Computed values

At the GGA-PBE level, the (11-20) surface of rhombohedral Sb in R-3m (13.1 Å film) shows a mean distance to the nearest neighbour of 2.882 Å, a distance between the film's outermost nuclei of 10.72 Å and a shortest distance between two atoms of 2.851 Å.